## RbTlAg$_2$Te$_2$ (space group P$\bar{3}$m1)
hybrid DFT (HSE06) results
calculated smallest valence-to-conduction band gap at the same k-point: 1.173 eV

## silver metaphosphate (space group R$\bar{3}$), constrained to the AgVO$_3$ lattice
hybrid DFT (HSE06) results
calculated smallest valence-to-conduction band gap at the same k-point: 1.952 eV